Simulation summary

Q: What does DFT-r2SCAN give for Cl in place of Cu at the metastable CSL interface of Al-terminated θ-CuAl₂ (001) and N-terminated TaN (0001) in the WC structure type (substitutional on Cu (2.5 Å from the interface plane, one solute per 1.08 nm²), 3:15 commensurate cells, misorientation 15°, TaN strains 0.1% and -3.7%) (remark: not checked against measurements; an idealized interface, with no sites tried inside the TaN; the clean interface may be only metastable; a lower structure may exist)?
A: The segregation energy from its most stable form, off the lattice sites beside an empty Cu site, in bulk CuAl2 (negative if bound) is -1.47 eV.

Task: estimate the r2SCAN ΔSCF on r2SCAN+rVV10 geometries result for a B atom (bonded to 3 F, and to O of the surface) of intact adsorbed BF3 on bare (1̄11) surface of monoclinic HfO₂ (adsorption density 0.76 nm⁻²) (remark: its lab check passed, but had no case like this).
Answer: binding energy Eb of the boron 1s level with respect to the vacuum level of the surface without adsorbates (calibrated to one measured line) 199.25 eV

Task: estimate the harmonic transition-state theory on RPBE//rev-vdW-DF2 result for the reaction Ni(CH3CH(CH2)CH3)Cl* → Ni(CH3C(CH2)CH3)Cl* + H* on Al-terminated NiAl(100) (remark: the barrier may be too low, as DFT didn't follow the whole path).
Answer: log10(k1/s⁻¹), forward step, T = 200 °C 9.5, log10(k1/s⁻¹), forward step, T = 300 °C 10.1 and log10(k1/s⁻¹), forward step, T = 400 °C 10.5

Q: What does DFT-r2SCAN give for an O atom (bonded to 1 Ga and 2 Zn; to 2 Ga and 2 Zn without the defect; 3.31 Å from the defect) at interstitial H (charge -1; as a hydroxyl; nearest metals Zn at 2.5 Å, Ga at 2.5 Å, Ga at 2.6 Å, Ga at 2.6 Å and Ga at 2.8 Å) in amorphous gallium zinc oxide with an atomic Ga:Zn ratio of 5:1 (remark: not checked against measurements; a learned potential made the glass; metals trap two of the electrons; without the cell's charged background, about 0.2 eV higher per unit of positive charge; with the core hole its sign may differ)?
A: The initial-state chemical shift of the O 1s binding energy from its mean in the defect-free film is 0.03 eV and the initial-state O 1s core-level binding energy shift relative to the same atom in the defect-free structure is 0.13 eV.

Task: estimate the rev-vdW-DF2 result for Si₃H₈* → SiH₃SiHSiH₃* + H* on CoSi(100) (Co/Si-terminated) with 3.2 nm⁻² of preadsorbed N,N'-dimethylacetamidinate (1.56 nm² cell, Me-amd: N,N'-dimethylacetamidinate) (remark: this method missed its lab check on clean surfaces' barriers; it may split as it lands; the layer has a lower arrangement that the search missed; the barrier may be far too high, as the path may not begin at the reactant's lowest pose).
Answer: activation energy from the adsorbed reactant 1.19 eV

Q: What does optB88-vdW//rev-vdW-DF2 give for cyclo[CCHCHCHCH]* → CHCHCHCHC* on Si-terminated Mo₅Si₃(110) (remark: not checked against measurements)?
A: The reaction energy relative to isolated adsorbed species, without coadsorbate interactions is 0.02 eV.

Task: estimate the r2SCAN on r2SCAN+rVV10 geometries result for a C atom (in a molecule with no bond to the surface; bonded to 3 H and C) of intact adsorbed BuNH2 on α-cristobalite SiO2(101) with 2.4 OSiMe3 and 2.4 OH per nm² (coverage 0.61 per nm²) (remark: one of several forms of this termination).
Answer: initial-state Bader charge of C (no core hole) -0.01 e, Bader charge of C with the core hole (hole charge included) -1.12 e and ΔN_Bader of the adsorbate (core-hole state minus ground state, overestimates charge transfer) 0.05

Task: estimate the DFT-PBEsol result for the band of the antisymmetric C-H stretch of CH3 bonded to Si (the higher in wavenumber of 2 such; one mode per cell) at the reacting site after the step SiMe3(NMe2) → SiMe3* + NMe2* on clean hexagonal La₂O₃(0001) (1.2 nm² surface cell) (remark: not checked against measurements; the product may have lower forms).
Answer: out-of-plane IR intensity per cell 0.0 km/mol